First-principles data

According to r²SCAN+U, orthorhombic GdVO3 has a thermal pressure at 300 K (a) of 3.2 MPa/K, a thermal pressure at 300 K (b) of 4.5 MPa/K and a thermal pressure at 300 K (c) of 4.4 MPa/K.

According to r2SCAN, tetragonal LaRu2Ge2 [I4/mmm] has a thermal pressure at 300 K (a) of 2.9 MPa/K, a thermal pressure at 300 K (b) of 2.9 MPa/K and a thermal pressure at 300 K (c) of 3.0 MPa/K.

According to r²SCAN+rVV10, In2GeSe [I-42d] has a thermal pressure at 300 K (a) of 1.0 MPa/K, a thermal pressure at 300 K (b) of 1.0 MPa/K and a thermal pressure at 300 K (c) of 1.0 MPa/K.

At the r²SCAN+U level, Ta2VO6 [P42/mnm] shows a thermal pressure at 300 K (a) of 2.1 MPa/K, a thermal pressure at 300 K (b) of 2.1 MPa/K and a thermal pressure at 300 K (c) of 3.7 MPa/K.

At the r2SCAN level, tetragonal ZrTiAs [I4/mmm] shows a thermal pressure at 300 K (a) of 3.6 MPa/K, a thermal pressure at 300 K (b) of 3.6 MPa/K and a thermal pressure at 300 K (c) of 2.8 MPa/K.

According to r²SCAN+rVV10, BaTeS3 [Pnma] has a thermal pressure at 300 K (a) of 1.9 MPa/K, a thermal pressure at 300 K (b) of 1.9 MPa/K and a thermal pressure at 300 K (c) of 1.8 MPa/K.

According to r2SCAN, 8H-carborundum has a thermal pressure at 300 K (a) of 1.6 MPa/K, a thermal pressure at 300 K (b) of 1.6 MPa/K and a thermal pressure at 300 K (c) of 1.6 MPa/K.

At the r2SCAN level, HfSiO4 [I41/amd] shows a thermal pressure at 300 K (a) of 1.7 MPa/K, a thermal pressure at 300 K (b) of 1.7 MPa/K and a thermal pressure at 300 K (c) of 2.7 MPa/K.

At the r²SCAN+U level, tetragonal CaFeO2 [P-421m] shows a thermal pressure at 300 K (a) of 3.8 MPa/K, a thermal pressure at 300 K (b) of 3.8 MPa/K and a thermal pressure at 300 K (c) of 2.0 MPa/K.

At the r2SCAN level, orthorhombic La3Pt4Zn4 [Immm] shows a thermal pressure at 300 K (a) of 4.2 MPa/K, a thermal pressure at 300 K (b) of 3.9 MPa/K and a thermal pressure at 300 K (c) of 3.6 MPa/K.

At the r2SCAN level, tetragonal CaAg2Ge2 [I4/mmm] shows a thermal pressure at 300 K (a) of 4.0 MPa/K, a thermal pressure at 300 K (b) of 4.0 MPa/K and a thermal pressure at 300 K (c) of 3.9 MPa/K.

At the r2SCAN level, ScAlO3 perovskite [Pnma] shows a thermal pressure at 300 K (a) of 4.8 MPa/K, a thermal pressure at 300 K (b) of 4.3 MPa/K and a thermal pressure at 300 K (c) of 5.3 MPa/K.

At the r2SCAN level, LaCuO3 [R-3c] shows a thermal pressure at 300 K (a) of 4.2 MPa/K, a thermal pressure at 300 K (b) of 4.2 MPa/K and a thermal pressure at 300 K (c) of 6.9 MPa/K.

At the r2SCAN level, ZrCuSi [Pnma] shows a thermal pressure at 300 K (a) of 4.3 MPa/K, a thermal pressure at 300 K (b) of 4.1 MPa/K and a thermal pressure at 300 K (c) of 4.4 MPa/K.

At the r2SCAN level, h-ZrRuP [P-62m] shows a thermal pressure at 300 K (a) of 5.7 MPa/K, a thermal pressure at 300 K (b) of 5.7 MPa/K and a thermal pressure at 300 K (c) of 5.2 MPa/K.

According to r2SCAN, Mn5SiB2 [I4/mcm] has a thermal pressure at 300 K (a) of 5.0 MPa/K, a thermal pressure at 300 K (b) of 5.0 MPa/K and a thermal pressure at 300 K (c) of 4.6 MPa/K.

According to r2SCAN, stannite Cu2CdGeSe4 [I-42m] has a thermal pressure at 300 K (a) of 1.9 MPa/K, a thermal pressure at 300 K (b) of 1.9 MPa/K and a thermal pressure at 300 K (c) of 1.7 MPa/K.

At the r2SCAN level, alpha-Y2TiO5 shows a thermal pressure at 300 K (a) of 2.9 MPa/K, a thermal pressure at 300 K (b) of 3.8 MPa/K and a thermal pressure at 300 K (c) of 2.9 MPa/K.

According to r2SCAN, orthorhombic Sc3Co2Si3 [Cmcm] has a thermal pressure at 300 K (a) of 3.0 MPa/K, a thermal pressure at 300 K (b) of 3.4 MPa/K and a thermal pressure at 300 K (c) of 3.2 MPa/K.

According to r2SCAN, orthorhombic NbNiGe [Pnma] has a thermal pressure at 300 K (a) of 5.0 MPa/K, a thermal pressure at 300 K (b) of 5.7 MPa/K and a thermal pressure at 300 K (c) of 5.0 MPa/K.

At the r2SCAN level, hexagonal perovskite Ba5Nb4O15 shows a thermal pressure at 300 K (a) of 4.8 MPa/K, a thermal pressure at 300 K (b) of 4.8 MPa/K and a thermal pressure at 300 K (c) of 4.2 MPa/K.

At the r2SCAN level, sanbornite (barium disilicate) shows a thermal pressure at 300 K (a) of 2.1 MPa/K, a thermal pressure at 300 K (b) of 1.9 MPa/K and a thermal pressure at 300 K (c) of 2.0 MPa/K.

According to r2SCAN, famatinite-type Cu3AsSe4 has a thermal pressure at 300 K (a) of 2.3 MPa/K, a thermal pressure at 300 K (b) of 2.3 MPa/K and a thermal pressure at 300 K (c) of 2.3 MPa/K.

At the r2SCAN level, rhombohedral ZnAl4As4Se [R3m] shows a thermal pressure at 300 K (a) of 1.1 MPa/K, a thermal pressure at 300 K (b) of 1.1 MPa/K and a thermal pressure at 300 K (c) of 1.1 MPa/K.

At the r2SCAN level, hexagonal lanthanum(III) oxide [P-3m1] shows a thermal pressure at 300 K (a) of 5.1 MPa/K, a thermal pressure at 300 K (b) of 5.1 MPa/K and a thermal pressure at 300 K (c) of 4.2 MPa/K.

At the r2SCAN level, Zn3V2O8 [Cmce] shows a thermal pressure at 300 K (a) of 4.3 MPa/K, a thermal pressure at 300 K (b) of 3.5 MPa/K and a thermal pressure at 300 K (c) of 3.3 MPa/K.

According to r2SCAN, orthorhombic discandium trisulfide (Sc2S3) [Fddd] has a thermal pressure at 300 K (a) of 1.8 MPa/K, a thermal pressure at 300 K (b) of 2.0 MPa/K and a thermal pressure at 300 K (c) of 2.0 MPa/K.

According to r2SCAN, orthorhombic magnesium orthovanadate (Mg3V2O8) [Cmce] has a thermal pressure at 300 K (a) of 3.4 MPa/K, a thermal pressure at 300 K (b) of 2.5 MPa/K and a thermal pressure at 300 K (c) of 2.7 MPa/K.

According to r2SCAN, trigonal zinc(II) sulfide (ZnS) [P3m1] has a thermal pressure at 300 K (a) of 1.7 MPa/K, a thermal pressure at 300 K (b) of 1.7 MPa/K and a thermal pressure at 300 K (c) of 1.7 MPa/K.

According to r2SCAN, Ti5B6 [Cmmm] has a thermal pressure at 300 K (a) of 3.7 MPa/K, a thermal pressure at 300 K (b) of 4.0 MPa/K and a thermal pressure at 300 K (c) of 3.7 MPa/K.